DFT results

According to HSE, a (11-20)-oriented In4AlN3P2 surface [R3m] (d_slab = 7.3 Å) has a calculated Eg (direct) of 1.323 eV.
At the GGA-PBEsol level, bismuth at the tellurium position (next to 3 Hf) in a sheet of Hf2TiSe2Te4 (site fraction 1/12) shows a substitution energy E_sub of 1.55 eV.
According to AM05, lead at the germanium position (site 1 of 2) in Fe2AlGe [Pm-3m] (site fraction 1/8) (remark: doubtful: it includes the strain energy of another functional's geometry) has a substitution energy E_sub of 3.61 eV.
According to r²SCAN+SOC, a (1 1 0)-oriented In3Se4 surface [C2/m] (d_slab = 11.4 Å) (remark: doubtful: it includes the strain energy of another functional's geometry) has a surface energy σ of 0.24 J m⁻².
At the HISS level, hafnium at the calcium position (site 2 of 3) in Ca5AuSi2 [Fmmm] (site fraction 1/20) shows a density of electronic states g(E) within roughly 0.4 eV on either side of the Fermi level of 0.411 states/eV per atom.
At the r²SCAN level, a neutral zinc vacancy defect (site 2 of 2) in ZrTiIr2Co2Zn2 [P-4m2] (32-atom supercell) shows an average nearest-neighbor outward relaxation at the defect site of -0.044 Å and a maximum displacement of a host atom from its unrelaxed position of 0.049 Å.
According to PET-OMat-S+D3(BJ) (machine-learned potential), a neutral nitrogen vacancy defect (site 8 of 8) in In2GaAl5N8 [Cm] (32-atom host supercell, chemical potentials taken from the elemental phases) has a formation enthalpy of 3.77 eV.
According to HSEsol, AuInTe2 [I-42m] has a calculated energy gap of 1.73 eV.